Computed values

- an O vacancy holding one H in amorphous In-Ga-Zn oxide (In:Ga:Zn = 1:3:6): DFT-r2SCAN (remark: a learned potential made the glass; not checked against measurements; leaves out levels buried in the valence band; some of its traps are shallow in r2SCAN, and may ionise in a larger cell) SD over sites of the filled KS defect level, q = -1 0.36 eV
- an O vacancy holding one H in amorphous In-Ga-Zn oxide (In:Ga:Zn = 1:2:1): DFT-HSE06 (remark: a learned potential made the glass; not checked against measurements; leaves out levels buried in the valence band; some of its traps are shallow in r2SCAN, and may ionise in a larger cell) SD over sites of the filled KS defect level, q = -1 0.40 eV
- H at an interstitial site in amorphous Ga-Zn oxide (Ga:Zn = 2:1 at. ratio): DFT-r2SCAN (remark: a learned potential made the glass; not checked against measurements; leaves out levels buried in the valence band; some of its traps are shallow in r2SCAN, and may ionise in a larger cell) standard deviation over sites of the filled Kohn-Sham defect level (charge -1, as a hydroxyl beside two trapped electrons) 0.37 eV
- amorphous indium gallium zinc oxide (In:Ga:Zn = 3:2:1 in atomic ratio) with interstitial hydrogen: DD-PBE0 (remark: a learned potential made the glass; not checked against measurements; leaves out levels buried in the valence band; some of its traps are shallow in r2SCAN, and may ionise in a larger cell) standard deviation over sites of the filled Kohn-Sham defect level (charge -1, as a hydroxyl beside two trapped electrons) 0.39 eV
- O vacancy in a-InGaZnO₄ (quench rate 3 K/ps): DD-PBE0 (remark: a learned potential made the glass; may be too deep; leaves out levels buried in the valence band; some of its traps are shallow in r2SCAN, and may ionise in a larger cell) SD over sites of the filled KS defect level, q = 0 0.41 eV
- an O vacancy holding one H in amorphous In-Zn oxide (In:Zn = 1:2): HISS (remark: a learned potential made the glass; not checked against measurements; leaves out levels buried in the valence band; some of its traps are shallow in r2SCAN, and may ionise in a larger cell) SD over sites of the filled KS defect level, q = -1 0.48 eV
- an O vacancy in amorphous In-Ga-Zn oxide (In:Ga:Zn = 4:2:3): DFT-HSE06 (remark: a learned potential made the glass; probably too shallow; leaves out levels buried in the valence band; some of its traps are shallow in r2SCAN, and may ionise in a larger cell) SD over sites of the filled KS defect level, q = 0 0.39 eV
- amorphous indium gallium zinc oxide (In:Ga:Zn = 1:4:1 in atomic ratio) with interstitial hydrogen: DFT-HSE06 (remark: a learned potential made the glass; not checked against measurements; leaves out levels buried in the valence band; some of its traps are shallow in r2SCAN, and may ionise in a larger cell) standard deviation over sites of the filled Kohn-Sham defect level (charge -1, as a hydroxyl beside two trapped electrons) 0.39 eV
- an O vacancy in amorphous Ga-Zn oxide (Ga:Zn = 1:1): DD-PBE0 (remark: a learned potential made the glass; may be too deep; leaves out levels buried in the valence band) SD over sites of the filled KS defect level, q = 0 0.37 eV
- hydrogen-occupied oxygen vacancy (one H) in a-In-Ga-Zn-O, metal atomic ratio In:Ga:Zn = 5:1:6: HISS (remark: a learned potential made the glass; not checked against measurements; leaves out levels buried in the valence band; some of its traps are shallow in r2SCAN, and may ionise in a larger cell) SD over sites of the filled KS defect level, q = -1 0.35 eV
- an O vacancy holding one H in amorphous In-Ga-Zn oxide (In:Ga:Zn = 10:1:1): DFT-HSE06 (remark: a learned potential made the glass; not checked against measurements; leaves out levels buried in the valence band; some of its traps are shallow in r2SCAN, and may ionise in a larger cell) SD over sites of the filled KS defect level, q = -1 0.29 eV
- oxygen vacancy (V_O) in amorphous indium zinc oxide with In:Zn = 1:1: DFT-HSE06 (remark: a learned potential made the glass; probably too shallow; leaves out levels buried in the valence band; some of its traps are shallow in r2SCAN, and may ionise in a larger cell) SD over sites of the filled KS defect level, q = 0 0.37 eV
- V_O defect in amorphous In-Ga-Zn oxide, In/Ga/Zn = 1/1/4: HSE06 (relaxed in HSE06) (remark: a learned potential made the glass; probably too shallow; leaves out levels buried in the valence band; some of its traps are shallow in r2SCAN, and may ionise in a larger cell) SD over sites of the filled KS defect level, q = 0 0.33 eV
- H at an interstitial site in amorphous In-Ga oxide (In:Ga = 1:5 at. ratio): HISS (remark: a learned potential made the glass; not checked against measurements; leaves out levels buried in the valence band; some of its traps are shallow in r2SCAN, and may ionise in a larger cell) standard deviation over sites of the filled Kohn-Sham defect level (charge -1, as a hydroxyl beside two trapped electrons) 0.41 eV
- H at an interstitial site in amorphous In-Ga oxide (In:Ga = 1:2 at. ratio): DD-PBE0 (remark: a learned potential made the glass; not checked against measurements; leaves out levels buried in the valence band; some of its traps are shallow in r2SCAN, and may ionise in a larger cell) standard deviation over sites of the filled Kohn-Sham defect level (charge -1, as a hydroxyl beside two trapped electrons) 0.42 eV
- V_O defect in amorphous In-Ga-Zn oxide, In/Ga/Zn = 2/1/1: DD-PBE0 (remark: a learned potential made the glass; may be too deep; leaves out levels buried in the valence band; some of its traps are shallow in r2SCAN, and may ionise in a larger cell) SD over sites of the filled KS defect level, q = 0 0.37 eV